DFT results

formula  space group  case  method  remark  result
Bi2S3  R-3c  -  AM05  without LO-TO splitting  highest phonon wavenumber at q = 0 (without LO–TO splitting) 282 cm-1
AgHg₂Cu₃  P-3m1  -  PET-OMat-S (machine-learned potential)  -  enthalpy of formation 0.15 eV atom⁻¹
NbMo₂Al  Ama2  in the WMo₂Al lattice  PBEsol  -  electron-phonon coupling constant λ 0.636; mean free path of electrons at room temperature 2.361 nm
Na₂H₂Cl₃F  Pm  -  r2SCAN+D3(BJ)-ATM  -  Γ-point frequency of the computational cell's topmost phonon branch 2597 cm-1
Ti₄InC₂S  P-6m2  -  SevenNet-l3i5 (machine-learned potential)  -  shear modulus (VRH average) 74.94 GPa; polycrystalline Young's modulus (Hill) 192.2 GPa; second-order elastic constant C11 262.4 GPa; second-order elastic constant C12 97.65 GPa; second-order elastic constant C13 88.98 GPa; second-order elastic constant C33 250.2 GPa
FrCs₃Cl₄  Cmmm  -  PBEsol  doubtful  hole eff. mass (directional harmonic avg.) 1.599 m₀
ordered Cs₀.₅Rb₀.₅Br₂  C2/m  -  HSE06  -  enthalpy of formation -1.35 eV atom⁻¹
Ag2BiGaSe4  I-4  -  vdW-DF3-opt2  -  hole eff. mass (directional harmonic avg.) 0.601 m₀
Cs2HgI  Cmcm  -  HSE06  doubtful  electronic density of states near the Fermi level (within about 0.2 eV) 0.430 states/eV per atom
SrCaZrPbO₆  R3  -  SevenNet-0 (machine-learned potential)  -  second-order elastic constant C44 55.27 GPa; Γ-point frequency of the computational cell's topmost phonon branch 656.3 cm-1; VRH Poisson's ratio 0.298; polycrystalline longitudinal sound velocity 5.616 km/s; transverse sound velocity vt of the polycrystalline aggregate 3.013 km/s; θD^el 409.9 K
Ce₂N₂Se  P-3m1  -1% (0001) biaxial strain  HSE06  -  computed min. direct gap 1.964 eV; strain-induced change in total energy 2.571 meV per atom; average of the two in-plane principal stresses (tension taken as positive) -2.313 GPa
Mg₃Pd₂In  P4/mmm  -  OFR2  -  enthalpy of formation -0.51 eV atom⁻¹
ordered Mg₀.₇₅Hg₀.₂₅Se  P-43m  +1.6% (111) biaxial strain  PBEsol  -  atomic volume 27.3 Å³/atom
SiGeO4  Pnc2  -  r2SCAN  -  lattice parameter a 4.632 Å; unit cell dimension b 4.193 Å; lattice constant c 5.176 Å; crystallographic density Dx 5.441 g/cm3; mean NN distance 1.779 Å
MgAgInAl  Cm  -  MACE-MPA-0 (machine-learned potential)  -  atomic volume 21.7 Å³/atom
AlB3PAs3  Pm  -  PET-OMat-S (machine-learned potential)  -  θD^el 561.4 K
BaZnOSe  Cmcm  -  PET-MAD-S 1.6+D3(BJ) (machine-learned potential)  -  atomic volume 20.4 Å³/atom
In3Al2N5  I-4m2  -  LDA  -  enthalpy of formation -0.76 eV atom⁻¹
BaSrPtO₃  C2/m  -  r2SCAN+rVV10  -  atomic volume 16.2 Å³/atom
ordered Sn₀.₁₂₅Si₀.₈₇₅  I-42m  -  PET-MAD-S 1.6 (machine-learned potential)  -  atomic volume 21.7 Å³/atom
HfZrAl  P6₃/mmc  -  LDA  -  atomic volume 19.1 Å³/atom
MgCuP  P4/nmm  -  r2SCAN  -  hole eff. mass (directional harmonic avg.) 0.197 m₀
LaInSiGe  P3m1  -  PBEsol  -  compression modulus 69 GPa
Ba2In2O5  P4/mmm  -  MACE-MPA-0 (machine-learned potential)  -  compression modulus 94 GPa